DFT results

- Si(100)(2×1)-F, one F atop each dimer atom, etch step (*Si)SiF3 + F(g) → *Si• + SiF4(g) (F• breaking the last Si-Si back bond; once the site has reacted with 2 F2), simulation cell with a 1.18 nm² cross-section parallel to the surface: HSE06-D3(BJ)//r2SCAN+rVV10 (remark: not checked against measurements; its electronic state is in doubt) reaction energy (from the separated reactants to the adsorbed products, before desorption) -4.64 eV, desorption energy of the gaseous product 0.40 eV
- Si<sub>0.5</sub>Ge<sub>0.5</sub>(100)(2×1) at 1 ML Cl coverage (one Cl on each dimer atom), reaction Cl* + Ge2H6 → H* + GeH2(GeH3)Cl, cell footprint 1.22 nm²: ωB97M-V//r2SCAN+rVV10 with a CCSD(T) cluster correction (remark: not checked against measurements; one random arrangement of the alloy) reaction energy (from the separated reactants to the adsorbed products) -0.14 eV, reaction energy (from the separated reactants to the separated products) 0.22 eV, desorption energy of the gaseous product 0.36 eV
- the reaction HCHO* → CH2* + O* on Co(0001): RPBE//rev-vdW-DF2 (remark: not checked against measurements) reaction energy (each species adsorbed separately) -0.59 eV
- elementary step AlCl₃* + NiCl₂* → AlCl₄* + NiCl* on Al/Ni-terminated NiAl(110): rev-vdW-DF2 (remark: this method puts whole depositions too far uphill) reaction energy (each species adsorbed separately) 0.55 eV
- splitting of chemisorbed SiCl<sub>3</sub> into adsorbed SiCl<sub>2</sub> and a chlorine adatom on Si-terminated NbSi<sub>2</sub>(10-12): RPBE//rev-vdW-DF2 (remark: not checked against measurements) reaction energy (each species adsorbed separately) -0.44 eV
- bare a-HfO<sub>2</sub>, reaction HfCl4 → HfCl3* + Cl* at a full inhibitor layer of (dimethylamino)trimethylsilane (bound by SiMe3(NMe2) → SiC3H9* + C2H6N*; 0.8 per nm²), cell footprint 1.19 nm²: optB88-vdW//r2SCAN+rVV10 (remark: not checked against measurements; one patch of a glass that a learned potential made) reaction energy (from the separated reactants to the adsorbed products) -3.11 eV
- AlN(0001) with a mixed 3:1 NH<sub>2</sub>:NH<sub>3</sub> termination, one group on every top Al atom, reaction N-H* + HfCpCl3 → N-HfCl3* + CpH (HfCpCl3 = trichloro(cyclopentadienyl)hafnium), cell footprint 1.00 nm²: r2SCAN+rVV10 (remark: not checked against measurements; the polar slab has an unscreened field) reaction energy (from the separated reactants to the adsorbed products) -1.05 eV, reaction energy (from the separated reactants to the separated products) -0.70 eV, desorption energy of the gaseous product 0.35 eV
- dissociation of adsorbed CH<sub>2</sub>CHCC into adsorbed CHCHCC and H on the Al/Rh-terminated RhAl(110) surface: optB88-vdW//rev-vdW-DF2 (remark: not checked against measurements) reaction energy (each species adsorbed separately) 0.10 eV
- scission of surface-bound CH<sub>2</sub>CCHC into surface-bound CH<sub>2</sub>C and CHC on Ir(111): optB88-vdW//rev-vdW-DF2 (remark: not checked against measurements) reaction energy (each species adsorbed separately) 0.32 eV
- a-Si<sub>3</sub>N<sub>4</sub> with 4.3 NH<sub>2</sub>/nm² and 4.3 NH/nm², reaction N-H* + MoO2Cl2 → N-MoO2Cl* + HCl at a full inhibitor layer of trichloro(propyl)silane (bound by Si(nPr)Cl3 + H* → SiC3H7Cl2* + HCl; 2.6 per nm²), cell footprint 1.16 nm²: HSE06-D3(BJ)//r2SCAN+rVV10 (remark: not checked against measurements; its edge-sharing tetrahedra may be unusually reactive; one patch of a glass that a learned potential made; the slab has a lower form) reaction energy (from the separated reactants to the separated products) 0.34 eV
- the reaction CHC(O)CHCC(C)CC* → CCC(C)CCHC(C)O* + H* on Ru(10-11): RPBE//rev-vdW-DF2 (remark: not checked against measurements) reaction energy (each species adsorbed separately) -0.47 eV
- the reaction HCl* + O* → OH* + Cl* on Co/Si-terminated CoSi2(110): optB88-vdW//rev-vdW-DF2 (remark: not checked against measurements) reaction energy (each species adsorbed separately) -0.46 eV
- the reaction cyclo[CH2CHCHCHCHCH]* → C6H6* + H* on Si-terminated Mo3Si(110): RPBE//rev-vdW-DF2 (remark: not checked against measurements) reaction energy (each species adsorbed separately) -0.14 eV
- clean tungsten (110) surface, reaction [C2H5O]* + Hf(MeCp)2Me(OMe) → Me* + [C2H5O]Hf(MeCp)2(OMe) (Hf(MeCp)2Me(OMe) = methoxo(methyl)bis(methylcyclopentadienyl)hafnium) at a full inhibitor layer of ethanol (bound by EtOH → C2H5O* + ½ H2; 6.7 per nm²), cell footprint 1.48 nm²: optB88-vdW//r2SCAN+rVV10 (remark: not checked against measurements) reaction energy (from the separated reactants to the adsorbed products) -0.44 eV
- the reaction SiFI* → SiF* + I* on Ni/Si-terminated NiSi(111): r2SCAN+rVV10//rev-vdW-DF2 (remark: not checked against measurements; the surface itself rearranges; an adsorbate has partly split) reaction energy (each species adsorbed separately) -0.72 eV
- H-precovered Si(001)-(2×1), reaction site excepted, with one Sb atom as the nearest non-bonded top-layer neighbour of like type, reaction Cl* + H* → HCl(g) (recombinative desorption) at the two atoms of one dimer (Si-Cl and Si-H), no H on Sb, 2.36 nm² surface cell: r2SCAN+rVV10 (remark: not checked against measurements) reaction energy (to the separated products) 3.07 eV, reaction energy (to the adsorbed products, before desorption) 2.77 eV, desorption energy of the gaseous product 0.31 eV
- Ta(CH<sub>3</sub>)<sub>3</sub>Cl* + Al(CH<sub>3</sub>)<sub>2</sub>Cl<sub>2</sub>* → Ta(CH<sub>3</sub>)<sub>4</sub>Cl* + Al(CH<sub>3</sub>)Cl<sub>2</sub>* step on the (110) surface of Al<sub>3</sub>Ta with Al termination: rev-vdW-DF2 (remark: this method puts whole depositions too far uphill) reaction energy (each species adsorbed separately) 0.39 eV
- elementary step SiBr* + H* → HBr* + Si* on tetragonal MoSi<sub>2</sub>(112) with Si termination: rev-vdW-DF2 (remark: not checked against measurements; the surface itself rearranges) reaction energy (each species adsorbed separately) 1.21 eV
- bond cleavage in CH<sub>2</sub>N* yielding HCN* + H* on ε-TaN(10-11) terminated by N atoms: optB88-vdW//rev-vdW-DF2 (remark: not checked against measurements) reaction energy (each species adsorbed separately) -0.73 eV
- Si<sub>36</sub>N<sub>22</sub>C<sub>28</sub>H<sub>54</sub> model of a-SiCN:H at 39 at% H, reaction Si-N + NH3 → Si-NH2 + H-N of one molecule with one Si-N bond, minimum from a search over such bonds: r2SCAN on r2SCAN+rVV10 geometries (remark: the same calculation in r2SCAN+rVV10 missed its lab check on reaction energies; the glass is a bond-switching model) reaction energy (from the free gas and the empty glass, negative if favourable) -0.98 eV
- the reaction CH3NCH2O* → CH3NCH2* + O* on Cu(111): rev-vdW-DF2 (remark: not checked against measurements) reaction energy (each species adsorbed separately) 0.24 eV
- bare Mo(110), reaction tBuCOOH → C5H9O2* + H* (by C-H scission; tBuCOOH = pivalic acid), 1.12 nm² cell: r2SCAN+rVV10 (remark: not checked against measurements) reaction energy (from the separated reactants to the adsorbed products, with the surface annealed) -2.17 eV
- OH-terminated amorphous SiO<sub>2</sub> (4.1 OH nm⁻²), reaction [C2H3O2]* + TiCl4 → Cl* + [C2H3O2]TiCl3 at a full inhibitor layer of acetic acid (bound by AcOH + OH* → C2H3O2* + H2O; 3.4 per nm²), cell footprint 1.45 nm²: HSE06-D3(BJ)//r2SCAN+rVV10 (remark: not checked against measurements; one patch of a glass that a learned potential made; the separated products may be too high; the slab has a lower form) reaction energy (from the separated reactants to the separated products) 0.26 eV
- hydroxylated anatase TiO2(001), with 4.7 terminal OH per nm², reaction O-H* + O-Ti(OiPr)3* → (O)2Ti(OiPr)2* + iPrOH (later ligand exchange; following O-H* + Ti(OiPr)4 → O-Ti(OiPr)3* + iPrOH; the grafted Ti is bonded to one O and one OH of the surface), 1.28 nm² cell: r2SCAN+rVV10 (remark: not checked against measurements) reaction energy (to the separated products) 1.53 eV, reaction energy (to the separated products, at the best site found) 0.65 eV, reaction energy (to the adsorbed products, before desorption) 0.09 eV, desorption energy of the gaseous product 1.44 eV